SevenNet-0 (machine-learned potential) predicts that CaLa₂Zn₃ (P4/mmm, No. 123) has a bulk modulus of 43 GPa.
PBEsol predicts that GaBiO₄ (Cmmm, No. 65) has a bulk modulus of 169 GPa.
rVV10 predicts that Al3GaS4F4 (P3m1) has a bulk modulus of 36 GPa.
PBEsol gives AgIn₂SbTe₂ (I4̄m2, No. 119) a bulk modulus of 44 GPa.
rVV10 gives NbTaS₃Se (P3m1, No. 156) a bulk modulus of 47 GPa.
rVV10 predicts that Zr₂GeAsTe₂ (P4̄m2, No. 115) has a bulk modulus of 69 GPa.
PET-MAD-S 1.6 (machine-learned potential) predicts that MgPbHgSnTe₄ (P2/m, No. 10) has a bulk modulus of 43 GPa.
PBEsol gives MgCu₄In (F4̄3m, No. 216) a bulk modulus of 115 GPa.
PBEsol gives Cd₃Au₃Ag₂ (C2/m, No. 12) a bulk modulus of 118 GPa.
HSE06 gives MgY3S (Pm-3m) a bulk modulus of 62 GPa.
PET-OMat-S (machine-learned potential) gives TaPd6In (P4/mmm) a bulk modulus of 167 GPa.
LDA gives LuInSi2O7 (C2) a bulk modulus of 163 GPa.
HSE06 gives BaSrIn₂O₆ (Fm3̄m, No. 225) a bulk modulus of 123 GPa.
PBEsol gives MnRu₂Bi (Fm3̄m, No. 225) a bulk modulus of 197 GPa.
PET-OMat-S (machine-learned potential) predicts that Y4FeRuNi2 (I4/mmm) has a bulk modulus of 72 GPa.
PBEsol gives Sr₃AsFBr₂ (P4/mmm, No. 123) a bulk modulus of 34 GPa.
PBEsol predicts that ScAlPAs (R3m, No. 160) has a bulk modulus of 68 GPa.
r²SCAN gives LaAg₂Al₃ (P6/mmm, No. 191) a bulk modulus of 91 GPa.
PET-OMat-S (machine-learned potential) gives HgHfCl6 (R-3) a bulk modulus of 16 GPa.
PBEsol gives BaZnOTe (Cmcm, No. 63) a bulk modulus of 48 GPa.
LDA predicts that SrPdSb (P6̄m2, No. 187) has a bulk modulus of 62 GPa.
r²SCAN predicts that MnCo₂Ni₂ (C2/m, No. 12) (remark: doubtful) has a bulk modulus of 179 GPa.
SevenNet-l3i5 (machine-learned potential) predicts that CuZnGe (F4̄3m, No. 216) has a bulk modulus of 85 GPa.
PBEsol predicts that SiGeC2 (P-4m2) has a bulk modulus of 204 GPa.